Within MS2, tetragonal MgAl2HfO6 (space group P4/mmm) (remark: doubtful: it includes the strain energy of another functional's geometry) is found to have an E_form of -2.69 eV/atom.